First-principles data

Task: estimate the r2SCAN result for an O atom (bonded to 2 In and 1 Zn; 3.39 Å from the defect) at an O vacancy (charge 0; the missing O was bonded to 2 In and 1 Ga; nearest metals In at 1.7 Å, Ga at 1.7 Å, In at 1.8 Å, Zn at 3.4 Å and In at 3.8 Å) in a-InGaZnO4 at a low density of 4.75 g/cm³ (remark: not checked against measurements; a learned potential made the glass; with the core hole its sign may differ).
Answer: initial-state O 1s core-level binding energy shift relative to the O average in the defect-free film -0.07 eV and O 1s binding energy shift without final-state effects, relative to the same atom in the absence of the defect -0.13 eV

Q: What does CCSD(T)//ωB97X-D3(BJ) give for the gas-phase dissociative ionization e⁻ + SiHF2Br → SiHF2⁺ + Br + 2 e⁻ (remark: not checked against measurements)?
A: The 0 K thermochemical limit for the reaction is 12.57 eV.